Simulation summary

Q: What does GGA-PBEsol give for trigonal Cu₅Pt₇ (P3m1, trigonal)?
A: The mass per unit volume is 16.93 g cm⁻³, the average nearest-neighbour interatomic distance is 2.606 Å, the unit cell dimension a is 2.692 Å, the c-axis lattice parameter is 26.31 Å and the average distance from the Pt site to its 12 nearest neighbors is 2.727 Å.

Q: What does PET-OMat-S (machine-learned potential) give for orthorhombic MnCo₄MgAl₂ (Pmmm, orthorhombic) (remark: without LO-TO splitting)?
A: The top zone-centre optical mode is 399 cm^-1.

Q: What does MS0 give for cubic FeNbF₆ (Fm-3m, cubic) (AFM stacking of FM (311) layers)?
A: The net magnetization is 0.00 Bohr magnetons per atom.

Q: What does GGA-PBEsol give for Y4Co2InGa3 (Cm) (+3% uniaxial strain along [010])?
A: The average volume per atom is 20.5 Å^3/atom.

Task: estimate the HSE result for monoclinic Pd₅Ag (C2/m, monoclinic) (+2% isotropic strain within the (001) plane).
Answer: electronic DOS in a window of about ±0.2 eV centered on the Fermi energy 1.087 states/eV per atom

Q: What does PBEsol+SOC give for rhombohedral RbCrSe₂ (R-3m, rhombohedral) (↑↑↓↓)?
A: The largest local spin magnetic moment μ_spin is 2.876 Bohr magnetons, the largest single-atom μ_orb (magnitude) is 0.001 Bohr magnetons and the ΔE relative to the FM-initialised state is 58.59 meV per Cr atom.

Q: What does GGA-PBEsol give for rhombohedral SrLa₂SnO₆ (R-3, rhombohedral)?
A: The elastic modulus C13 is 39.37 GPa, the elastic modulus C33 is 137.9 GPa, the elastic modulus C44 is 38.20 GPa, the polycrystalline Poisson's ratio ν (Hill average) is 0.284, the speed of sound (longitudinal, polycrystalline) is 5.059 km s⁻¹ and the S-wave velocity of the polycrystalline material is 2.777 km s⁻¹.

Task: estimate the BLYP result for tetragonal CaRu₂BGe₂ (P4/mmm, tetragonal).
Answer: electronic DOS in a window of about ±0.2 eV centered on the Fermi energy 0.367 states/eV per atom